| Compound | Symmetry | Method | Result |
|---|---|---|---|
| triclinic Li2MnFe2O5 (lithium manganese iron oxide) | P1 | HSE06 hybrid DFT | calculated band gap 3.08 eV |
| CoFeF6 | P21/c | r2SCAN+U | energy of formation -2.38 eV per atom |
| orthorhombic Ag3Ni2F7 (silver nickel fluoride) | Amm2 | r2SCAN+U | volume 13.0 Å³ per atom |
| PbNbSe2 | P-6m2 | r2SCAN meta-GGA | energy of formation -0.84 eV per atom |
| tetragonal PaCCl | P4/nmm | r2SCAN+rVV10 | density 8.49 g/cm³; energy above competing phases 19 meV/atom; cohesive energy 6.64 eV/atom |
| orthorhombic WCr2Si6 (tungsten chromium silicide) | Fmmm | r2SCAN meta-GGA | volume 12.3 Å³ per atom |
| orthorhombic AgPdF3 (silver palladium fluoride) | Pnma | r2SCAN meta-GGA | volume 14.0 Å³ per atom |
| monoclinic InGaSe3 (indium gallium selenide) | Cc | G₀W₀@r2SCAN | least direct gap by G0W0 from r2SCAN 2.03 eV; excess of the least direct gap over the band gap by G0W0 from r2SCAN 0.00 eV |